| Crystal | Symmetry | System | Method | Remark | Result |
|---|---|---|---|---|---|
| Ca4Co3NiO4 | Fmmm | - | GGA-PBEsol | - | volume 14 Å³/atom |
| BaCuZnAl | R3m, #160 | neutral antisite Zn on the Cu sublattice, pure-element reservoirs, 32-atom supercell | optB88-vdW | doubtful: it includes the strain energy of another functional's geometry | formation energy 0.1 eV |
| Sn2SO3 | R-3m | - | MACE-MPA-0 (machine-learned potential) | - | transverse speed of sound in a polycrystal 2.567 km/s; elastic Debye temperature 330.4 K |
| Ti2RhS4 | C2/m, #12 | - | GGA-PBEsol | - | formation energy -1.3 eV/atom |
| Mg10NiRh7Bi2 | I4/mmm, #139 | dopants close together | LDA | - | density of states within about 0.4 eV of the Fermi level 0.535 states/eV per atom |
| chalcopyrite silver aluminum sulfide | - | In substituting for Ag, 1 of 8 replaced | r²SCAN+rVV10 | - | substitution energy 1.2 eV |
| TiCoGa2 | - | (001) slab, with a thickness of about 9 Å, orientation given in the ordered crystal's own axes | r²SCAN | - | work function 4.4 eV |
| Y3MoC3 | Cmcm, #63 | neutral antisite Y on the Mo sublattice, 28-atom supercell | HSE12s | - | density of states within about 0.4 eV of the Fermi level 0.287 states/eV per atom |
| MgZr3N4 | I4/mmm | P substituting for N (next to 2 Mg and 4 Zr), 1 in 20 | r²SCAN | - | substitution energy 3.2 eV |
| IrSbAs | - | (001) slab, about 9 Å thick, orientation given in the ordered crystal's axes, with phosphorus in place of the outermost arsenic | GGA-PBEsol | - | computed band gap 0.0 eV |
| orthorhombic CuGeO3 | Pmma | Al substituting for Cu, 1 in 8 | rVV10 | not the ground state | net spin moment of the cell 6 μB; largest spin moment on one atom 0.603 μB |
| Cu2CdSnS2Se2 | Fmm2, #42 | Ga substituting for Sn, 1 of 4 replaced | LDA | doubtful: it includes the strain energy of another functional's geometry | substitution energy -0.7 eV |
| Ni3Sn4 | R-3m, #166 | neutral vacant Ni site (next to 2 Ni and 6 Sn), 28-atom cell, Sn-rich growth conditions | GGA-PBEsol | - | formation energy 0.5 eV |
| high-pressure clinoenstatite (MgSiO3) | C2/c | Sb substituting for Si, 25% Sb | r²SCAN | - | net spin moment of the cell 1 μB; largest spin moment on one atom 0.198 μB |
| CuHg2BSe4 | C2, #5 | - | HSE | - | computed band gap 0.7 eV |
| SrAu2Ag2 | I4/mmm, #139 | Pb substituting for Ag, 1 of 10 replaced | r²SCAN | doubtful | substitution energy 0.0 eV |
| Mn2NiAl3 | P4/mmm, #123 | - | HISS | - | computed band gap 0.0 eV |
| Hf2Se3Te | P3m1 | Sb substituting for Te (site 1 of 2), 1 in 8 | r²SCAN+D3(BJ) | - | substitution energy 1.5 eV |
| CaMgNbN3 | C2, #5 | - | TPSS | - | hole mass (harmonic mean over directions) 0.591 m_e |
| Nb2Ru4LiIn | P4/mmm, #123 | - | LDA | - | density of states within about 0.4 eV of the Fermi level 0.785 states/eV per atom |
| Ti2GeO6(001) surface | P42/mnm, #136 | t_film = 13.2 Å | GGA-PBEsol | - | electron affinity 4.5 eV |
| Ti2CoPd | P4/mmm, #123 | - | GGA-PBEsol | - | formation energy -0.5 eV/atom |
| Ca2MgPd3Sb4 | P-4m2, #115 | Y substituting for Ca, 1 of 8 replaced | GGA-PBEsol | - | substitution energy -0.1 eV |
| Ag2S3 | Fdd2 | (100) surface, 15.0 Å film | HISS | - | electron affinity 4.0 eV |